First-principles data

According to PBEsol ΔSCF on HSE06 geometries, a Si atom (bonded to 4 N at 1.71 to 1.76 Å; 3.2 Å from the defect's centre; 4.7 Å into the amorphous Si3N4 from the interface) at an N vacancy (charge +1; 3.6 Å into the amorphous Si3N4 from the interface) in a stack of Si$_3$N$_4$/Si(111) (remark: atoms' shifts narrowly missed their lab check; one small model of the interface; atoms move off their sites; the frozen core made Si's shifts 12% too large in test molecules; includes this model's interface dipole) has a BE(Si 2p) − mean BE(Si 2p inside defect-free Si) of 3.16 eV, an initial-state (IS) core-level shift ΔE$_{IS}$ of Si 2p, with the mean binding energy inside the defect-free silicon taken as zero of 1.85 eV and a final-state component of the Si 2p CLS (vs. defect-free Si interior average) of 1.31 eV.
At the HSE06 ΔSCF on r2SCAN geometries level, a Ga atom (with a share of the trapped electrons; neighbours O at 1.85, 1.90 and 1.94 Å; H at 1.94 Å; nearest metal Ga at 2.45 Å; 1.68 Å from the defect) at an O vacancy holding one H (charge -1; as H on metal; the missing O was bonded to 3 Ga; nearest metals Ga at 1.7 Å, Ga at 1.8 Å, Ga at 2.2 Å, Zn at 2.9 Å and Ga at 3.1 Å) in amorphous oxide of Ga and Zn in the atomic ratio 2:1 (remark: not checked against measurements; a learned potential made the glass; metals trap two of the electrons; without the cell's charged background, about 0.2 eV higher per unit of positive charge) shows a Ga 2p binding energy relative to the average for gallium in the defect-free film of -0.43 eV.
According to r2SCAN+rVV10, an isolated TiO$_2$(101) slab of 6 cation layers cleaved from bulk anatase (I41/amd) (2 × 1 lateral supercell, no passivation, Lu_Ti ×2 and V_O ×1 per 39 Å² cell, dopants in the mid-slab layers) (remark: not checked against measurements) has a mean Δ bond vector, doped vs undoped, cation layer 1 from the surface, symmetrized over both faces of 0.04 Å, a mean Δ bond vector, doped vs undoped, cation layer 2 from the surface, symmetrized over both faces of 0.15 Å and a mean Δ bond vector, doped vs undoped, cation layer 3 from the surface, symmetrized over both faces of 0.47 Å.
At the optB88-vdW on rev-vdW-DF2 geometries level, an ordered monolayer of C6H6O (R-OH → RO* + H*, R = phenyl, H* on a surface anion) on bare monoclinic WO3(001) (3.69 molecules per nm², 2 per cell) (remark: not checked against measurements; protons moved, so the layer isn't quite the equation's product) shows a monolayer formation energy per molecule from the uncoated substrate and the vapor (negative values favorable) of -1.51 eV.